Mn2PtGa2 [Cmmm, No. 65], pair: Mn Pt by PET-OMATPES, in a cluster expansion on structures that the potential relaxed and DFT didn't => order–disorder transition temperature from an MLIP-based cluster expansion 1194 K, onset temperature of the fully disordered phase (ML-potential cluster expansion) 1355 K, antisite concentration at 1000 K from a cluster expansion fitted to a machine-learned potential 3.6 %, E_ord (MLIP-CE) 51 meV/atom
TlLuTe2 [P63/mmc, No. 194], pair: Lu Tl by PET-MAD, in a cluster expansion on structures that the potential relaxed and DFT didn't (remark: or higher) => order–disorder transition temperature from an MLIP-based cluster expansion 4000 K, onset temperature of the fully disordered phase (ML-potential cluster expansion) 4000 K